Calculated properties

Formula  Space group  Case  Theory  Remark  Result
clean RuAl(110)  -  Cl atom (bonded to Ta, and to Ru of the surface; one of 4 alike) of intact adsorbed TaCl5, coverage 1.00 per nm²  RPBE ΔSCF on r²SCAN+rVV10 geometries  not checked against measurements; at best metastable, as a reacted form is lower  ΔE_B(Cl 2p3/2) + Φ(adsorbate-free surface), relative to the average over 5 Cl bonded to Ta in gaseous TaCl5 -2.46 eV
TaCp2 adsorbed on N-terminated ε-TaN(10-11)  -  -  RPBE//rev-vdW-DF2  the same calculation in rev-vdW-DF2 missed its lab check  E_f [reference phases: Ta(s), CH4(g), H2(g)] 11.27 eV
rock-salt AlN co-doped with 4.17 at.% Li and 4.17 at.% P (cation basis)  -  stress-free, one quasi-random Al44Li2P2N48 cell  r2SCAN  not checked against measurements  unit-cell dimension a 4.036 angstrom
amorphous InGaZnO4 quenched at 270 K/ps  -  In atom (with a share of the trapped electrons; neighbours O at 2.10, 2.14, 2.26, 2.29 and 2.61 Å; nearest metal Zn at 2.87 Å; 1.84 Å from the defect) at an O vacancy with one H 2.3 Å away (charge -1; as H on metal; the missing O was bonded to 2 In and 2 Zn; the metals nearest to the vacant site are Zn at 1.6 Å, In at 1.8 Å, Zn at 1.9 Å, In at 2.3 Å and Ga at 3.4 Å)  r2SCAN  not checked against measurements; a learned potential made the glass; it may ionize in a larger cell; metals trap two of the electrons, and in HSE06 such forms are almost never as stable as charge +1; without the cell's charged background, about 0.2 eV higher per unit of positive charge; with the core hole its sign may differ  In 1s binding energy shift without final-state effects, relative to the In average in the defect-free film -0.09 eV; In 1s BE shift (initial state only, same atom, defective minus pristine) 0.28 eV
tungsten carbide  P-6m2  WC-type structure, in tension along [0001], other stresses relaxed  r2SCAN  past the first instability in r2SCAN  true tensile stress at 15% strain 93.6 GPa; true tensile stress at 17.5% strain 101.4 GPa; true tensile stress at 20% strain 106.8 GPa; true tensile stress at 22.5% strain 110.0 GPa; true tensile stress at 25% strain 111.4 GPa; true tensile stress at 27.5% strain 111.9 GPa
polar orthorhombic Hf0.5Zr0.5O2 (No. 29) with 3.12% of the anions replaced by N and 1.56% of the O sites vacant to balance charge  -  (111) film at +2% biaxial strain, one quasi-random Hf16Zr16O61N2 cell  r2SCAN  not checked against measurements  unit-cell dimension a 5.319 angstrom; b-axis lattice constant 5.096 angstrom; unit-cell dimension along the c axis 5.123 angstrom
diamond-cubic germanium  -  substitutional vanadium atom, at the measured lattice, charge -1, spin 1, about Td symmetry, nucleus: Ge with 4 Ge at 2.45 Å, 8.0 Å from the atom with the most spin, mean of 12 alike  HSE06  the isotropic part lacks core polarization  smallest-magnitude principal value of the ⁷³Ge hyperfine tensor 0.65 MHz; intermediate-magnitude principal value of the ⁷³Ge hyperfine tensor 0.66 MHz; ⁷³Ge A-tensor eigenvalue of largest magnitude 0.88 MHz
Zn2SnO4 (P4122) with Al at 1.5×10²¹ cm⁻³ on 6.25% of Zn sites  -  periodic array of neutral dopants, site beside 6 O, at the undoped r2SCAN lattice, a competing form, moved to the site beside 4 O, site symmetry 2  r2SCAN  not checked against measurements  energy relative to the preferred form with site symmetry 2 0.45 eV; mean NN distance d_NN of Al 1.814 angstrom; smallest first-neighbour distance around aluminum 1.801 angstrom; longest Al nearest-neighbor bond length 1.827 angstrom; distance of Al from the ideal lattice position 0.02 angstrom
BiSbTe3  P2/m  Ti atom occupying a Sb lattice site, an ordered alloy  HSE06  a charge may not be stable; this method missed its lab check  maximum stable charge state, q_max 1 e; lowest stable defect charge state 0.00 e
monoclinic ZrO2  P21/c  Cl on O's site next to N on O's site, charge +1, spin 1/2, on the O site with 3 Zr at a mean 2.09 Å and the O site with 3 Zr at a mean 2.09 Å, about C1 symmetry, nucleus: Cl with 3 Zr at 2.42 to 2.63 Å and 3 O at 2.65 to 2.71 Å, part of the defect, 2.8 Å from the atom with the most spin  r²SCAN on HSE06 geometries  this charge is never the stable one  C_Q(³⁵Cl) 9.04 MHz; site spin magnetisation (Voronoi-cell integration) 0.001 electrons
isolated Mn adatom at a close-packed step edge of Pt(100)  -  -  transition-state theory on RPBE with r²SCAN+rVV10's prefactor  the same calculation in r2SCAN+rVV10 missed its lab check on barriers; the prefactor is assumed, and may be tenfold off  frequency per pathway of exchange descent at the step edge at 25 °C 19 s⁻¹; frequency per pathway of exchange descent at the step edge at 100 °C 3600 s⁻¹; frequency per pathway of exchange descent at the step edge at 250 °C 1.4e+06 s⁻¹; frequency per pathway of exchange descent at the step edge at 400 °C 3.9e+07 s⁻¹
alpha-alumina  R-3c  complex formed by a F atom occupying an O lattice site and an interstitial H atom, net spin 1 μB at charge +1 and 0 μB at charge 0  HSE06 + one-dimensional multiphonon theory  one charge is never the lowest (negative U); one vibration describes it poorly; such values missed their lab check badly, and real capture can be far faster  direct NMP hole capture cross section, 300 K, charge state 0 8e-18 cm²; direct NMP hole capture cross section, 150 K, charge state 0 8.4e-18 cm²; direct NMP hole capture cross section, 450 K, charge state 0 9.8e-18 cm²; direct multiphonon rate coefficient for hole capture at room temperature into the defect with initial charge q = 0 6.4e-11 cm³/s; E_a(σ_p) near 300 K, q = 0 before capture 0.01 eV
monoclinic hafnium oxide  P21/c  complex formed by a Ba atom occupying a Hf lattice site and a W atom occupying a Hf lattice site, charge -1, spin 1/2, about C1 symmetry, nucleus: O with 1 W at 2.11 Å and 3 Hf at 2.20 to 2.30 Å, 2.11 Å from the atom with the most spin  PBEsol on HSE06 geometries  -  isotropic ¹⁷O hyperfine constant A_iso -1.97 MHz; anisotropic ¹⁷O hyperfine coupling constant b (A∥ = a + 2b) -5.58 MHz; site spin magnetisation (Voronoi-cell integration) 0.050 electrons
gas-phase dissociative ionization e⁻ + SbH(iPr)2 → SbH(iPr)⁺ (rearranged) + iPr + 2 e⁻  -  -  ωB97M-V//ωB97X-D3(BJ)  not checked against measurements  thermodynamic threshold (T = 0 K) 9.76 eV
H interstitial in amorphous In-Nb-O (In:Nb = 5:1)  -  charge -1, as a hydroxyl whose O is bonded to In at 2.18 Å, Nb at 2.24 Å, In at 2.57 Å, with the next O 1.6 Å from H  r2SCAN  a learned potential made the glass; this method's wavenumbers just missed their lab check  harmonic wavenumber of the O–H stretching mode 3009 cm-1; d_O-H 0.999 angstrom; Bader charge of H 0.61 e
silanol-terminated SiO2(101) in the α-cristobalite structure, α_OH = 4.9 OH/nm² (single silanols only)  -  reaction O-SbCl2* + Se(SiMe3)2 → O-SbCl(Se(SiMe3))* + SiMe3Cl (ligand swap with a co-reactant; following O-H* + SbCl3 → O-SbCl2* + HCl; the grafted Sb is bonded to one O of the surface), 1.63 nm² cell  HSE06-D3(BJ)//r²SCAN+rVV10  not checked against measurements; a higher saddle may lie on the way  activation barrier relative to the adsorbed state 1.21 eV; E_TS − E(separated reactants) 0.00 eV; E_a,rev (from adsorbed products) 1.02 eV; ΔE‡_overall, largest rise from any state to a subsequent one, desorption step included 1.21 eV